Simulation summary

Calculations on tetragonal PtPd2In (P4/mmm) with PET-OMat-S (machine-learned potential) yield an elastic stiffness c44 of 68.03 GPa and a VRH Poisson's ratio of 0.373.

Calculations on rhombohedral LaYGeSe (R3m) with PET-MAD-S 1.6 (machine-learned potential) yield an elastic stiffness c44 of 44.40 GPa, a VRH Poisson's ratio of 0.243, a longitudinal acoustic velocity (polycrystalline average) of 4.301 km/s, a polycrystalline transverse sound velocity of 2.506 km/s and a Debye characteristic temperature from elastic data of 273.7 K.

With PET-OMat-S (machine-learned potential), we obtain for tetragonal ScAg8 (I4/mmm) an elastic stiffness c44 of 35.33 GPa, a VRH Poisson's ratio of 0.389, a longitudinal acoustic velocity (polycrystalline average) of 3.538 km/s, a polycrystalline transverse sound velocity of 1.509 km/s and a Debye characteristic temperature from elastic data of 193.0 K.

With MACE-MPA-0 (machine-learned potential), we obtain for In3Cu2Co2Sb3 (P3m1) an elastic stiffness c44 of 32.78 GPa, a VRH Poisson's ratio of 0.340, a longitudinal acoustic velocity (polycrystalline average) of 3.623 km/s, a polycrystalline transverse sound velocity of 1.785 km/s and a Debye characteristic temperature from elastic data of 220.1 K.

With PET-OMat-S (machine-learned potential), we obtain for V5Al4 (I4/mmm) an elastic stiffness c44 of 99.46 GPa, a VRH Poisson's ratio of 0.310, a longitudinal acoustic velocity (polycrystalline average) of 6.747 km/s, a polycrystalline transverse sound velocity of 3.542 km/s and a Debye characteristic temperature from elastic data of 485.5 K.

With MACE-MPA-0 (machine-learned potential), we obtain for hexagonal ordered SrAuP0.5As0.5 (P-6m2) an elastic stiffness c44 of 27.59 GPa, a VRH Poisson's ratio of 0.262, a longitudinal acoustic velocity (polycrystalline average) of 3.586 km/s, a polycrystalline transverse sound velocity of 2.036 km/s and a Debye characteristic temperature from elastic data of 232.5 K.

Calculations on SrAgIn (P-62m) with PET-OMAD-S (machine-learned potential) yield an elastic stiffness c44 of 27.67 GPa, a VRH Poisson's ratio of 0.323, a longitudinal acoustic velocity (polycrystalline average) of 3.171 km/s, a polycrystalline transverse sound velocity of 1.622 km/s and a Debye characteristic temperature from elastic data of 182.3 K.

Calculations on tetragonal CoAlGe (P4/nmm) with PET-OMat-S (machine-learned potential) yield an elastic stiffness c44 of 55.11 GPa, a VRH Poisson's ratio of 0.281, a longitudinal acoustic velocity (polycrystalline average) of 5.741 km/s, a polycrystalline transverse sound velocity of 3.166 km/s and a Debye characteristic temperature from elastic data of 432.6 K.

Calculations on tetragonal IrNi4Zn5 (P4/mmm) with PET-OMat-S (machine-learned potential) yield an elastic stiffness c44 of 100.9 GPa and a VRH Poisson's ratio of 0.375.

Calculations on tetragonal MgRh4Ge6 (I-42m) with PET-OMAD-S (machine-learned potential) yield an elastic stiffness c44 of 50.28 GPa, a VRH Poisson's ratio of 0.325, a longitudinal acoustic velocity (polycrystalline average) of 5.236 km/s, a polycrystalline transverse sound velocity of 2.668 km/s and a Debye characteristic temperature from elastic data of 347.3 K.

With MACE-MPA-0 (machine-learned potential), we obtain for trigonal La2Pt3PdSn2 (P3m1) an elastic stiffness c44 of 37.96 GPa, a VRH Poisson's ratio of 0.311, a longitudinal acoustic velocity (polycrystalline average) of 3.606 km/s, a polycrystalline transverse sound velocity of 1.888 km/s and a Debye characteristic temperature from elastic data of 221.4 K.

With PET-OMAD-S (machine-learned potential), we obtain for rhombohedral Zr8C5N3 (R-3m) an elastic stiffness c44 of 175.8 GPa and a VRH Poisson's ratio of 0.222.

With EAM (force field), we obtain for tetragonal WPt3Cu2 (P4/mmm) (remark: doubtful: it relaxed to a cell whose proportions differ from the given one's by over 8%) an elastic stiffness c44 of 75.91 GPa, a VRH Poisson's ratio of 0.378, a longitudinal acoustic velocity (polycrystalline average) of 3.841 km/s, a polycrystalline transverse sound velocity of 1.701 km/s and a Debye characteristic temperature from elastic data of 236.7 K.

Calculations on InSnBi (I4mm) with PET-OMat-S (machine-learned potential) yield an elastic stiffness c44 of 13.10 GPa, a VRH Poisson's ratio of 0.435, a longitudinal acoustic velocity (polycrystalline average) of 2.462 km/s, a polycrystalline transverse sound velocity of 0.832 km/s and a Debye characteristic temperature from elastic data of 91.19 K.

With r2SCAN, we obtain for tetragonal Cr4Al5 (I4/mmm) (remark: doubtful) an elastic stiffness c44 of 109.2 GPa, a highest zone-center phonon frequency of the computed cell of 340.1 1/cm, a VRH Poisson's ratio of 0.131, a longitudinal acoustic velocity (polycrystalline average) of 6.433 km/s, a polycrystalline transverse sound velocity of 4.193 km/s and a Debye characteristic temperature from elastic data of 559.8 K.

With MACE-MPA-0 (machine-learned potential), we obtain for Co3PdNi2 (P3m1) an elastic stiffness c44 of 89.33 GPa, a VRH Poisson's ratio of 0.286, a longitudinal acoustic velocity (polycrystalline average) of 5.906 km/s, a polycrystalline transverse sound velocity of 3.232 km/s and a Debye characteristic temperature from elastic data of 471.0 K.

With PET-MAD-S 1.6 (machine-learned potential), we obtain for tetragonal TaNb2Ge2 (P4/mbm) an elastic stiffness c44 of 98.81 GPa, a VRH Poisson's ratio of 0.284, a longitudinal acoustic velocity (polycrystalline average) of 5.190 km/s, a polycrystalline transverse sound velocity of 2.850 km/s and a Debye characteristic temperature from elastic data of 371.1 K.

With MACE-MPA-0 (machine-learned potential), we obtain for tetragonal Y3Rh2Ag (P4/mmm) an elastic stiffness c44 of 30.25 GPa, a VRH Poisson's ratio of 0.331, a longitudinal acoustic velocity (polycrystalline average) of 4.062 km/s, a polycrystalline transverse sound velocity of 2.042 km/s and a Debye characteristic temperature from elastic data of 244.2 K.

Calculations on hexagonal La2Cu3Si (P6_3/mmc) with PET-MAD-S 1.6 (machine-learned potential) yield an elastic stiffness c44 of 39.61 GPa, a VRH Poisson's ratio of 0.314, a longitudinal acoustic velocity (polycrystalline average) of 3.960 km/s, a polycrystalline transverse sound velocity of 2.061 km/s and a Debye characteristic temperature from elastic data of 261.3 K.

Calculations on tetragonal Ca2Pt2Pd2P3 (I-4m2) with PET-MAD-S 1.6 (machine-learned potential) yield an elastic stiffness c44 of 29.15 GPa, a VRH Poisson's ratio of 0.348, a longitudinal acoustic velocity (polycrystalline average) of 4.593 km/s, a polycrystalline transverse sound velocity of 2.219 km/s and a Debye characteristic temperature from elastic data of 284.0 K.

Calculations on tetragonal Sc4FeRh3 (I4/mmm) with PET-OMat-S (machine-learned potential) yield an elastic stiffness c44 of 50.31 GPa, a VRH Poisson's ratio of 0.298, a longitudinal acoustic velocity (polycrystalline average) of 5.495 km/s, a polycrystalline transverse sound velocity of 2.946 km/s and a Debye characteristic temperature from elastic data of 385.2 K.

With Stillinger-Weber (force field), we obtain for Cd5SSeTe3 (R3m) an elastic stiffness c44 of 22.47 GPa, a VRH Poisson's ratio of 0.282, a longitudinal acoustic velocity (polycrystalline average) of 3.740 km/s, a polycrystalline transverse sound velocity of 2.059 km/s and a Debye characteristic temperature from elastic data of 218.2 K.

With PET-OMat-S (machine-learned potential), we obtain for trigonal Nb2Mo6C3N5 (P3m1) an elastic stiffness c44 of 199.8 GPa and a VRH Poisson's ratio of 0.250.

With PET-OMAD-S (machine-learned potential), we obtain for trigonal SrCa2Te3 (P-3m1) an elastic stiffness c44 of 31.22 GPa, a VRH Poisson's ratio of 0.225, a longitudinal acoustic velocity (polycrystalline average) of 3.775 km/s, a polycrystalline transverse sound velocity of 2.248 km/s and a Debye characteristic temperature from elastic data of 231.7 K.